Simulation summary

Calculations on the (010) surface of CaAl2O4 [P21/m] with r2SCAN+rVV10 (remark: about 0.4 eV more on a face of like energy) yield a semi-local DFT electron affinity (EA) of -0.02 eV and a semilocal IP of 5.64 eV. With r2SCAN+rVV10, we obtain for tricalcium tungstate [R3] a density of 5.05 g/cm3, an energy above the lowest-energy combination of other phases of 27 meV atom⁻¹ and a cohesive energy per atom of 6.30 eV atom⁻¹. Calculations on hafnium vanadium phosphide (HfVP) [Pnma] with r2SCAN meta-GGA yield a B_0 of 195 GPa. Calculations on Ni5Ge3 [C2/c] with revTPSS yield a net spin moment of 0.0 μB/atom.